Computed values

Ba3MgZn in #63
functional: r2SCAN meta-GGA
minimum barium–zinc bond distance d_min: 3.58 Å
minimum barium–magnesium bond distance d_min: 3.61 Å

CsTiSe2S in P-1
functional: r2SCAN+rVV10
3p orbital population per S atom (occupied states): 4.7
occupied S 3p band center relative to the valence band maximum: -2.41 eV

LiCuPaTe3 in Cmcm
functional: r2SCAN+rVV10 shifted to the HSE06 gap
refractive index at 589 nm for light polarized along a: 2.79
RI at 589 nm (along b): 3.36
c-axis refractive index at 589 nm: 3.99

UMo5O16 in P2
functional: r2SCAN+U
stiffness coefficient c11: 298 GPa
stiffness coefficient c12: 68.7 GPa
stiffness coefficient c13: 81.3 GPa
stiffness coefficient c22: 175 GPa
stiffness coefficient c23: 55.1 GPa
stiffness coefficient c33: 281 GPa